DD-PBE0 gives a-In-Ga-Zn-O (In:Ga:Zn = 5:1:3) containing an O_i defect (peroxide-type site, coordination in charge state 0: O_a (Zn 1.97 Å, In 2.35 Å), O_b (In 2.11 Å, In 2.16 Å), Fermi level: CBM, reference: ½O₂) (remark: a learned potential made the glass; not checked against measurements, and a related check on crystals missed; one site in one model) a formation energy (charge 0) of 1.19 eV and a formation energy (charge -2) of -0.56 eV.

rev-vdW-DF2 predicts that the Ru(0001) surface with adsorbed Ru(acac)(CO)₂ (acac: acetylacetonate) (remark: this method missed its lab check) has a formation energy (against Ru(s), CH4(g), H2O(g) and H2(g)) of 6.25 eV.

rev-vdW-DF2 predicts that Ti(HBr)NBr on the N/Ti-terminated (100) surface of TiN (remark: this method missed its lab check) has a formation energy (against Ti(s), HBr(g), NH3(g) and H2(g)) of -2.40 eV.

optB88-vdW//rev-vdW-DF2 predicts that SiI2CH3 adsorbed on Si-terminated TaSi2(10-12) (remark: the same calculation in rev-vdW-DF2 missed its lab check) has a formation energy (against CH4(g), SiH4(g), HI(g) and H2(g)) of -2.48 eV.

r2SCAN+rVV10//rev-vdW-DF2 predicts that CH3N(CH3)CH2CN(CH)CH3 adsorbed on Al/Co-terminated CoAl(110) (remark: the same calculation in rev-vdW-DF2 missed its lab check; the slab's lower magnetic state isn't used) has a formation energy (against CH4(g), NH3(g) and H2(g)) of 6.19 eV.

HISS predicts that the N_O defect in a-In-Ga-Zn-O with a cation ratio of In:Ga:Zn = 4:2:3 (fourfold O site in the pristine host with Zn at 1.94 Å and In at 2.12, 2.24 and 2.28 Å, EF = EC, ½N₂ and ½O₂ as references) (remark: a learned potential made the glass; not checked against measurements, and a related check on crystals missed; a single hole may be bound too weakly; one site in one model) has a formation energy (charge 0) of 4.89 eV.

RPBE//rev-vdW-DF2 gives CH₂C(O)N adsorbed on the Cu (111) facet (remark: the same calculation in rev-vdW-DF2 missed its lab check) a formation energy (against CH4(g), NH3(g), H2O(g) and H2(g)) of 5.63 eV.

optB88-vdW//rev-vdW-DF2 predicts that Pt(cyclo[C(CH2)CHCHCHCH])(CH3)3 adsorbed on Si-terminated PtSi(011) (axes b < a < c) (remark: the same calculation in rev-vdW-DF2 missed its lab check; a pose with a barely broken bond is lower; some starts fell apart, so it may be short-lived) has a formation energy (against Pt(s), CH4(g) and H2(g)) of 8.46 eV.

optB88-vdW//rev-vdW-DF2 predicts that CH₃CH(CH)OH adsorbed on the Rh (111) facet (remark: the same calculation in rev-vdW-DF2 missed its lab check; some starts fell apart, so it may be short-lived) has a formation energy (against CH4(g), H2O(g) and H2(g)) of 2.13 eV.

r2SCAN+rVV10//rev-vdW-DF2 gives Co(PF3)2 adsorbed on Si-terminated CoSi2(111) (remark: the same calculation in rev-vdW-DF2 missed its lab check) a formation energy (against Co(s), HF(g), PH3(g) and H2(g)) of -5.84 eV.

RPBE//rev-vdW-DF2 gives PF₂O adsorbed on the Mo (110) facet (remark: the same calculation in rev-vdW-DF2 missed its lab check) a formation energy (against H2O(g), PH3(g), HF(g) and H2(g)) of -2.52 eV.

rev-vdW-DF2 predicts that atomic H adsorbed on Si-terminated tetragonal MoSi2(112) precovered with 14.5 F per nm² (1.24 nm² cell) (remark: this method missed its lab check on clean surfaces; the surface itself rearranges; the layer has a lower arrangement that the search missed; may include a further rebuilding of the surface) has a formation energy (against H2(g)) of -0.25 eV and a change in adsorption energy from the clean surface (positive if weaker) of 0.27 eV.